First-principles data

Calculations on MnFe7 [I4/mmm] (+1.8% shear strain between [100] and [001]) with DFT (PBEsol) yield a total magnetic moment per atom of 1.95 μB/atom.